| Formula | Symmetry | Method | Result |
|---|---|---|---|
| Sc4Cu3Ga16 | P4/mmm, #123 | r2SCAN | calculated E_gap 0.00 eV |
| C4H4BrKN2O3 | P21/c, #14 | r2SCAN+rVV10 | energy separation ΔE to the next valence band 0.00 eV |